DFT results

HSE06 on r²SCAN+rVV10 geometries run on P-doped wurtzite AlN (2.08% anion substitution), unstressed, Al48PN47 simulation cell, collective (uniform) polarization switching through a layered hexagonal intermediate structure finished: calculated bandgap energy (at the transition state) = 4.34 eV
r2SCAN run on ferroelectric orthorhombic HfO2, N–N defect pair (N_O–N_O), charge +1, at a 3-fold site of O, C1 symmetry, local vibrational mode: the only one, mainly a stretch of N-N (remark: its lab check passed, but had no case like this) finished: ν_harm = 1084 cm-1, harmonic LVM frequency (defect nitrogen pair as ¹⁵N¹⁵N instead of ¹⁴N¹⁴N) = 1048 cm-1
ωB97M(2)//PBE0-D3(BJ) run on gas-phase reaction CH2CCHNCH2 → CH2NCHCCH + H (remark: not checked against measurements) finished: ΔH_rxn at 298 K = 351.8 kJ/mol
r2SCAN run on a-InGaZnO (In:Ga:Zn = 10:1:1), In atom (bonded to 5 O; 3.45 Å from the defect) at interstitial H (charge -1; as a hydroxyl; nearest metals In at 2.6 Å, In at 2.6 Å, In at 2.7 Å, In at 2.8 Å and In at 3.1 Å) (remark: not checked against measurements; a learned potential made the glass; it may ionize in a larger cell; metals trap two of the electrons, and in HSE06 such forms are almost never as stable as charge +1; without the cell's charged background, about 0.2 eV higher per unit of positive charge; with the core hole its sign may differ) finished: initial-state In 1s core-level binding energy shift relative to the In average in the defect-free film = 0.40 eV, initial-state In 1s core-level shift (CLS) from the same atom's binding energy in the pristine structure = 0.16 eV
TASK run on interstitial H in the GeO2/Ge(001) interface region, depth of 0.3 Å in amorphous GeO2 from interface 2, 1 O neighbor(s) in charge state +1, 1 O neighbor(s) in charge state -1 (remark: one site in one model; shallow levels aren't counted; includes a wider rearrangement of the stack; the H stays a proton, with its electrons on the stack's own atoms) finished: thermodynamically stable charge state with the Fermi level at the Ge valence band maximum = 1 e, charge state of lowest formation energy at the Ge conduction band minimum = -1 e
r²SCAN+rVV10 run on Ga-doped polar orthorhombic Hf0.5Zr0.5O2 (Pca2₁) with Ga on 12.5% of cation sites and charge-compensating vacancies on 3.12% of O sites, film orientation (111), biaxial strain 0%, one Hf14Zr14Ga4O62 SQS, switching path: uniform, via tetragonal (remark: not checked against measurements; the tetragonal structure is distorted; the reversed state isn't stable) finished: kinetic barrier to reach the tetragonal polymorph = 13.8 meV per formula unit
HSE06-D3(BJ)//r²SCAN+rVV10 run on hydrogen-covered germanium (001) 2×1 surface, reaction GaCl3(g) + H* → GaCl2* + HCl(g) (exchange with a surface group; the two bonds swap partners) at a surface Sn atom next to Ge, surface cell area 2.56 nm² (remark: not checked against measurements) finished: activation barrier relative to the adsorbed state = 1.12 eV, TS energy vs. separated reactants = 0.07 eV, energy barrier of the reverse surface reaction, from adsorbed products = 0.68 eV
DD-PBE0 on HSE06 geometries run on anatase TiO2 (I41/amd, #141), Al–Y defect pair (Al_Ti–Y_Ti), charge -1, spin 1/2, about Cs symmetry, nucleus: O with 3 Ti at 1.92 to 2.00 Å, 2.69 Å from the atom with the most spin, mean of 2 alike (remark: this charge is never the stable one) finished: ¹⁷O hyperfine coupling (A_xx + A_yy + A_zz)/3 = -8.43 MHz, electron–nuclear dipolar coupling constant T for ¹⁷O (A∥ = A_iso + 2T) = -6.63 MHz, spin-up minus spin-down electron count in the atom's Voronoi cell = 0.038 electrons
r2SCAN run on C-doped GaSb (F-43m, 2.7×10²⁰ cm⁻³, 1.56% of Ga sites substituted), without spin-orbit coupling, r2SCAN+rVV10 cell size and shape kept as before doping, periodically spaced neutral dopants (remark: not checked against measurements) finished: conduction band velocity renormalization v/v_undoped at the nominal Fermi level for one electron per dopant (corrected for Brillouin-zone folding) = 0.87, retained spectral weight (unfolded conduction band, at the level for 1 electron/dopant) = 84 %, C-projected weight of the conduction band at the E_F expected for one electron per dopant = 1.9 %, wavefunction weight of the undoped conduction band on the replaced atom, at the nominal Fermi level for one electron per impurity atom = 0.8 %
RPBE at r²SCAN's lattice run on wurtzite GaN (P63mc), B on Ga's site next to interstitial N, charge +3, Cs symmetry, local vibrational mode: the 3rd highest of 13 finished: ν_harm = 1132 cm-1
r2SCAN run on added Nb atom in a-W2C, relaxation started from the biggest holes in the network, averaged over sites (remark: not checked against measurements; a learned potential made the glass; an estimate, as the glass settled further at some sites) finished: incorporation energy with respect to bulk Nb = 0.14 eV
r²SCAN+rVV10 with HSE06 band edges run on orthorhombic Sb2Se3, Ag incorporated on the Sb sublattice (Ag_Sb), 4c Wyckoff site, 6 Se neighbors, mean distance 2.95 Å (remark: a lower state may be missing) finished: minimum stable charge q_min = -2 e
LAK on r²SCAN geometries run on P63mc InN containing 2.0×10²¹ cm⁻³ of Si_In substitutional defects (6.25% of In sites), periodic dopants in charge state q = 0, undoped lattice parameters from r2SCAN, w/o SOC (remark: the same calculation in HSE06 missed its lab check) finished: calculated change in the gap between the host-like VBM and CBM on doping = -0.129 eV
DD-PBE0 on HSE06 geometries run on HfZrO4 (Pc), Al on Zr's site next to F on O's site, polar orthorhombic phase, Hf and Zr in alternate (001) planes, charge -1, spin 1/2, on the O site with 1 Hf and 2 Zr at a mean 2.11 Å, about C1 symmetry, nucleus: Zr with 7 O at 2.06 to 2.29 Å, 3.49 Å from the atom with the most spin (remark: hardly checked against measurements for such a metal; the orbital term is left out, and may be large; the isotropic part lacks core polarization) finished: axial hyperfine parameter b of ⁹¹Zr (defined by A∥ = a + 2b) = -1.96 MHz
r²SCAN+rVV10 run on clean GaSb(110), reaction H2S(g) → SH* + H* (dissociative adsorption; SH goes to the Ga atom and H to the Sb atom) at two bonded surface atoms (bare Ga and bare Sb), 1.58 nm² cell finished: S–Ga distance for the bond formed in the reaction, in the product = 2.24 Å, H–Sb distance for the bond formed in the reaction, in the product = 1.71 Å
LAK on r²SCAN geometries run on a-InGaZnO (In:Ga:Zn = 1:4:1), O atom (bonded to 1 Ga and 2 Zn; 3.41 Å from the defect) at an O vacancy (charge 0; the missing O was bonded to 3 Ga; nearest metals Ga at 1.2 Å, Ga at 1.7 Å, Ga at 3.0 Å, Zn at 3.1 Å and Ga at 3.5 Å) (remark: such values missed their lab check; a learned potential made the glass) finished: nuclear quadrupole coupling constant C_Q of ¹⁷O = -3.18 MHz